First-principles data

According to r2SCAN, monoclinic Ni5Co3 (P2/m, #10) has an electronic DOS in a window of about ±0.4 eV centered on the Fermi energy of 0.925 states/eV per atom, a near-E_F spin polarization of -70.90 % and a largest single-site spin moment (m_max) of 2.006 μB.

According to TM, Sb_Rh in A15 RhNb3 (1 in 8) has an electronic DOS in a window of about ±0.4 eV centered on the Fermi energy of 0.905 states/eV per atom.

According to r2SCAN, tetragonal Co4Mn2SiGe (P4/mmm, #123) has an electronic DOS in a window of about ±0.4 eV centered on the Fermi energy of 0.312 states/eV per atom, a near-E_F spin polarization of 79.14 % and a largest single-site spin moment (m_max) of 3.273 μB.

At the PBEsol level, tetragonal Co4ScSb2 (P4_2/mnm, #136) shows an electronic DOS in a window of about ±0.4 eV centered on the Fermi energy of 1.204 states/eV per atom, a near-E_F spin polarization of -23.98 %, a Hill-averaged shear modulus G_H of 50.26 GPa, an E_Hill of 135.0 GPa, a second-order elastic constant C11 of 169.1 GPa and a second-order elastic constant C12 of 128.1 GPa.

At the HSE06+D3(BJ) level, I_S in rhombohedral Zr2PS2 (R-3m, #166) (1 in 14) shows an electronic DOS in a window of about ±0.4 eV centered on the Fermi energy of 0.267 states/eV per atom.

At the MVS level, monoclinic Y4SiPTe2 (P2/m, #10) shows an electronic DOS in a window of about ±0.4 eV centered on the Fermi energy of 0.264 states/eV per atom.

At the r²SCAN+D3(BJ)-ATM+SOC level, La_Y in tetragonal Pd3YMg2 (P4/mmm, #123) (1 in 4) shows an electronic DOS in a window of about ±0.4 eV centered on the Fermi energy of 0.423 states/eV per atom.

At the PBEsol level, Ba_Rb in cubic OsAcRb2O6 (Fm-3m, #225) (1 in 8) shows an electronic DOS in a window of about ±0.4 eV centered on the Fermi energy of 0.525 states/eV per atom.

At the PBEsol level, neutral V_Ti in O3-type sodium titanium disulfide (28-atom cell) shows an electronic DOS in a window of about ±0.4 eV centered on the Fermi energy of 0.367 states/eV per atom.

According to PBEsol, a neutral Ni vacancy (site 2 of 3) in Y2Ni4ZnAs3 (P-4m2) (30-atom cell) has an electronic DOS in a window of about ±0.4 eV centered on the Fermi energy of 0.527 states/eV per atom.

At the LDA level, cubic In2Hf6N (Fm-3m, #225) shows an electronic DOS in a window of about ±0.4 eV centered on the Fermi energy of 0.795 states/eV per atom.

At the r2SCAN level, tetragonal Au3AgY2Mg2 (I4mm, #107) shows an electronic DOS in a window of about ±0.4 eV centered on the Fermi energy of 0.487 states/eV per atom, a Hill-averaged shear modulus G_H of 31.08 GPa, an E_Hill of 82.46 GPa, an excess enthalpy over a mechanical mixture of P4/mmm MgYAu2 and P4/mmm MgYAg2 of -7.522 meV atom⁻¹, a ν (Hill average) of 0.327 and a longitudinal sound velocity v_l (polycrystalline) of 3.596 km/s.

According to optB88-vdW, Bi_Pb in tetragonal CdPb2S2Se (I4/mmm, #139) (1 in 10) has an electronic DOS in a window of about ±0.4 eV centered on the Fermi energy of 0.156 states/eV per atom.

According to BEEF-vdW, triclinic GaPt3Ba3 (P-1, #2) has an electronic DOS in a window of about ±0.4 eV centered on the Fermi energy of 0.456 states/eV per atom.

At the HSEsol level, B_C (site 1 of 3) in trigonal Ti5ZrC6 (P-3m1, #164) (1 in 24) shows an electronic DOS in a window of about ±0.4 eV centered on the Fermi energy of 0.115 states/eV per atom.

At the AM05+U level, a neutral Cu-on-In antisite in InCu3O2 (Ibam) (36-atom cell) shows an electronic DOS in a window of about ±0.4 eV centered on the Fermi energy of 0.110 states/eV per atom.

According to HSE06, Ni_Pd (13-fold site) in hexagonal BiPd2 (P-62m, #189) (1 in 18) has an electronic DOS in a window of about ±0.4 eV centered on the Fermi energy of 0.410 states/eV per atom.

At the HSE03 level, Ni substituting for Rh (4-fold site) in Mg2Rh5AlB2 (P4/mbm) (5% Ni) (remark: doubtful: differences from other cells or methods may come from unequal k-meshes, smearings or other settings) shows an electronic DOS in a window of about ±0.4 eV centered on the Fermi energy of 0.225 states/eV per atom.

According to PBEsol, Hf_Zr in monoclinic Ir3ZrMg2 (P2/m, #10) (1 in 8) has an electronic DOS in a window of about ±0.4 eV centered on the Fermi energy of 0.314 states/eV per atom.

According to MVS, trigonal IrMgP (P31m, #157) has an electronic DOS in a window of about ±0.4 eV centered on the Fermi energy of 0.182 states/eV per atom.

According to PBEsol, neutral B_i in cubic NiPt7 (Fm-3m, #225) (32-atom cell) has an electronic DOS in a window of about ±0.4 eV centered on the Fermi energy of 1.350 states/eV per atom, a near-E_F spin polarization of -19.73 % and a largest single-site spin moment (m_max) of 0.873 μB.

According to PBEsol, ScHfPt4Al2 (P-6m2) has an electronic DOS in a window of about ±0.4 eV centered on the Fermi energy of 0.488 states/eV per atom.

According to HSE06, Si substituting for O (next to 1 Ir) in Ba2IrO4 (I4/mmm) (1 in 20) has an electronic DOS in a window of about ±0.4 eV centered on the Fermi energy of 0.314 states/eV per atom.

According to vdW-DF-cx, neutral Ir_Ru in tetragonal Ir6RuV (P4/mmm, #123) (32-atom cell) has an electronic DOS in a window of about ±0.4 eV centered on the Fermi energy of 0.926 states/eV per atom.